β-N4Si3, aluminum at the silicon position next to silicon on the nitrogen site (AlSi–SiN), charge +4, Cs symmetry, atom: the defect's Al, with 4 N as neighbours by r²SCAN -> Einstein frequency along the stiffest axis (all other atoms fixed) 531 cm⁻¹, second-highest vibrational wavenumber from the single-atom partial Hessian (all other atoms frozen) 377 cm⁻¹, lowest principal Einstein frequency of the atom with the rest of the lattice held fixed 334 cm⁻¹
CH2CNHC* → CH2CNC* + H* on Rh(111) by harmonic transition-state theory on RPBE//rev-vdW-DF2 -> log10 of the rate constant of the forward reaction in s⁻¹ at 200 °C 0.4, log10 of the rate constant of the forward reaction in s⁻¹ at 300 °C 2.7, log10 of the rate constant of the forward reaction in s⁻¹ at 400 °C 4.2, log10(k_rev/s⁻¹) at 300 °C, per site at unit coverages 1.2
InGaZnO4 in a low-density amorphous state at 5.53 g/cm³, Ga atom (neighbours O at 1.84, 1.85, 1.85 and 1.86 Å; nearest metal Zn at 3.11 Å; 4.58 Å from the defect) at an O vacancy (charge +1; the missing O was bonded to 2 In, 1 Ga and 1 Zn; nearest metals Ga at 1.7 Å, Zn at 2.0 Å, In at 2.5 Å, In at 2.9 Å and Ga at 3.2 Å) by LAK on r2SCAN geometries (remark: not checked against measurements; a learned potential made the glass; the isotropic part lacks core polarization; this form is never the stable one in HSE06) -> isotropic hyperfine coupling a_iso of gallium-69 100 MHz, smallest-magnitude principal value of the ⁶⁹Ga hyperfine tensor 95.0 MHz, principal ⁶⁹Ga hyperfine coupling constant of intermediate magnitude 95.0 MHz, principal value of A(⁶⁹Ga) with the largest magnitude 110 MHz
Ta–O bond cleavage in TaO(OH)2-OTaO(OH)2 (a cluster model of Ta2O5) by NH3 in aqueous solution, 3 further explicit waters, etchant at 1 mol/L, a path on which the metal first binds the new group by LC-ωPBE-D3(BJ)/SMD//B3LYP-D4 (remark: this method missed its lab check; the change with temperature is unreliable; the metal has fewer neighbors than in many solids, so may react far more easily than its film; the metal may hold too few waters; ωB97M-V's barriers on metals are below measured ones; forms with a further bridge, which can be much lower, were left out) -> log10 of the reaction rate per bond in 1/s from the Eyring equation at 80 °C with 1 M etchant 2.1
zinc-blende AlP [F-43m], Ga on Al's site by DD-RSH-CAM -> only stable charge state 0.00 e
substitutional nitrogen impurity (N_O) in an amorphous oxide of In and Ga in the atomic ratio 1:1, at an O site originally bonded to Ga at 1.89 Å, Ga at 1.92 Å, In at 2.16 Å, Ga at 2.20 Å, Fermi level at the conduction band minimum, against ½N2 and ½O2 by DD-PBE0 (remark: a learned potential made the glass; not checked against measurements, and a related check on crystals missed; one site in one model; includes a lasting rearrangement of the glass) -> E_form, charge state +1 6.16 eV
an O vacancy near the interface of SiO2 on 4H-SiC(11-20), 1.7 Å into the amorphous SiO2 from interface 2, at a site bonded to 2 Si by HISS (remark: one site in one model; the defect moves or rebonds away from this site; the same calculation in HSE06 missed its lab check) -> effective U for charge state +1 0.03 eV, effective U for charge state 0 2.45 eV
a-SiO2 (4.1 OH/nm²), tricarbonyl(trimethylenemethane)ruthenium adsorbed on a full inhibitor layer of 1,3-dimethylimidazol-2-ylidene (bound by IMe + H* → C5H9N2*; 0.7 per nm²), 1.45 nm² cell by r2SCAN+rVV10 (remark: not checked against measurements; one patch of a glass that a learned potential made; the slab has a lower form) -> non-dissociative adsorption energy (negative if bound) -0.71 eV
process POCl(g) + e⁻ → PCl(g) + O⁺(g) + 2e⁻ by B2GP-PLYP-D3(BJ)//ωB97X-D3(BJ) (remark: not checked against measurements) -> thermodynamic threshold energy at 0 K 20.08 eV
Mg and Hf co-doped wurtzite AlN (4.17% and 4.17% of cation sites, respectively), stress-free, one quasi-random Al44Mg2Hf2N48 cell, single domain by r2SCAN+rVV10 (remark: not checked against measurements) -> second-order elastic constant C11 381 GPa, second-order elastic constant C12 141 GPa, second-order elastic constant C13 114 GPa, second-order elastic constant C33 342 GPa, second-order elastic constant C44 116 GPa
amorphous In-Ga-Zn oxide (In:Ga:Zn = 1:2:1), Ga atom (bonded to 4 O; to 5 O without the defect; 2.42 Å from the defect) at an O vacancy holding two H (charge +2; as one H on metal and a hydroxyl; the missing O was bonded to 1 Ga and 3 Zn; nearest metals Zn at 1.8 Å, Zn at 1.9 Å, Zn at 2.1 Å, Ga at 2.4 Å and In at 3.4 Å) by r²SCAN (remark: not checked against measurements; a learned potential made the glass; without the cell's charged background, about 0.2 eV higher per unit of positive charge; with the core hole its sign may differ) -> initial-state gallium 1s core-electron binding energy minus its mean value in the film without defects 0.37 eV, initial-state ΔBE(Ga 1s) vs. the same atom without the defect 0.94 eV
gaseous SnFBr, name: bromofluorotin by PBE0-D3(BJ)//ωB97X-D3(BJ) (remark: not checked against measurements) -> ionisation energy (vertical) 10.14 eV, adiabatic ionization energy 10.01 eV, vertical first electron affinity 1.26 eV, adiabatic electron affinity (AEA) 1.46 eV, VDE of the anion 1.58 eV
Si, substitutional gold atom next to an interstitial fluorine atom (Au_{Si}–F_{i}), charge +2, Cs but nearly C3v symmetry by RPBE at r2SCAN's lattice -> F-Si bond distance at the defect in the 64-site cell with one k-point 1.643 angstrom
Ru_Ni at the Σ5 (310)[001] STGB of CsCl-type NiAl, one solute atom per 0.78 nm² by r²SCAN (remark: not checked against measurements; the host has moments that may be an artifact) -> Rice-Wang embrittlement energy per solute atom, signed negative for embrittlers and positive for cohesion enhancers, solute not redistributed after cleavage 0.64 eV, W_sep(segregated) − W_sep(clean), as-cleaved solute position 0.13 J/m^2, solute segregation energy to the free surface of NiAl, substitutional bulk reference, no migration to another surface site after cleavage (negative favours segregation) 0.24 eV
electron-induced dipolar dissociation of gaseous WF3Cl into F⁻ and WF2Cl⁺ by PBE0-D3(BJ)//ωB97X-D3(BJ) (remark: not checked against measurements; a ground state's spin is unsure) -> thermodynamic threshold energy at 0 K 10.08 eV
interstitial H near the a-HfO2/a-SiO2 interface, 5.5 Å into the amorphous HfO2 from interface 2, bonded to 1 O at charge +2, bonded to 3 Hf at charge -1 by HSE06 (remark: one site in one model) -> total spin moment in charge state -1 0.00 μB, distance from the H atom to its nearest bonded neighbor, Hf, in the -1 charge state 2.032 angstrom, IAO charge of the H atom, charge state -1 -0.26 e
Te-for-Se substitution in a freestanding 1T-phase HfSe2 monolayer by HSE06 (remark: such sites, shapes and spins missed their lab check) -> N_↑ − N_↓ (q = 0) 0.0 μB, shortest Te–Hf bond length, charge state 0 2.89 angstrom, Bader charge on Te (q = 0) -0.92 e
gaseous HfMe4⁺, doublet, cation of: tetramethylhafnium by ωB97X-D3(BJ) -> minimum Hf–C distance between central atom and ligand 2.155 angstrom, longest centre–ligand distance r_max(Hf–C) 2.528 angstrom, smallest angle subtended at hafnium by two bonded carbon atoms 105 °, largest C–Hf–C bond angle 114 °
CH3CH2CH(ads) → CH3CH2C(ads) + H(ads) on Si-terminated tetragonal MoSi2(112) by RPBE//rev-vdW-DF2 (remark: not checked against measurements) -> Δ_rE for separately adsorbed species -0.27 eV
chlorine adatom on the clean IrO2 (110) surface, coverage 0.83 per nm² by vdW-DF2 (remark: the thin slab distorts) -> shortest Cl(adsorbate)-Ir(surface) bond length 2.33 angstrom
an O vacancy near the interface of Al2O3 on 4H-SiC(0001), 0.8 Å into the amorphous Al2O3 from interface 1, the Si face, (0001), of 4H-SiC against Al2O3, total charge 0, reaction: the O vacancy + H2 → 2 H on its cations by HISS (remark: one path at one site in one model; not checked against measurements) -> forward barrier height 1.01 eV, reverse activation energy 1.73 eV, energy of reaction (final minus initial state) -0.72 eV
amorphous In-Ga-Zn oxide (In:Ga:Zn = 1:3:2), In atom (neighbours O at 2.09, 2.10, 2.16, 2.19 and 2.23 Å; nearest metal Ga at 3.16 Å; 2.49 Å from the defect) at an O vacancy (charge +1; the missing O was bonded to 3 In and 1 Ga; nearest metals Ga at 1.8 Å, In at 2.4 Å, In at 2.5 Å, In at 2.6 Å and Zn at 3.0 Å) by LAK on r2SCAN geometries (remark: a learned potential made the glass; this form is never the stable one in HSE06) -> l = 0 component of the spin population in the atom's PAW augmentation sphere 0.002 electrons, spin-up minus spin-down p occupancy of the atom's PAW sphere 0.000 electrons, atomic d spin population ρ_d within the PAW radius 0.002 electrons
GeSi [F-43m], germanium recoil atom, bonded to 4 Si, 144-atom cell at 0 K, kicked along [0.75 0.4 1], 54° from pointing at a bonded neighbour, on a line that passes 1.3 Å from the Ge atom 3.7 Å ahead, one trajectory after a recoil of 24.8 eV by PBEsol on r2SCAN geometries (remark: not checked against measurements) -> excess potential energy ΔE_pot over the pristine lattice at the trajectory's highest-energy snapshot 15.98 eV
amorphous Ga-Zn oxide (Ga:Zn = 1:2), Ga atom (bonded to 4 O at 1.82 to 1.91 Å), defect-free, quenched sample 2 by r²SCAN (remark: such values missed their lab check; a learned potential made the glass) -> C_Q(⁷¹Ga) 22.8 MHz, electric field gradient asymmetry parameter 0.70